{"compound": "SiO2 on (001)-oriented Si0.5Ge0.5 strained to match the silicon lattice", "system": "Si atom (bonded to 1 H at 1.48 Å, 2 O at 1.64 to 1.65 Å and 1 Si at 2.31 Å; bonded to the added H; 0.2 Å into the Si0.5Ge0.5 from the interface) at interstitial H (charge 0; spin moment 1 μB; 0.6 Å into the amorphous SiO2 from the interface) in a stack", "method": "PBEsol ΔSCF on HSE06 geometries", "remark": "atoms' shifts narrowly missed their lab check; one small model of the interface; the alloy is an ordered stand-in; includes a wider rearrangement of the stack; the frozen core made Si's shifts 12% too large in test molecules", "initial-state term of the Si 2p XPS chemical shift, measured from the mean peak position within the Si0.5Ge0.5 layer of the defect-free model [eV]": 0.57, "screening part of ΔBE(Si 2p) vs. avg. BE inside defect-free Si0.5Ge0.5 [eV]": 1.13}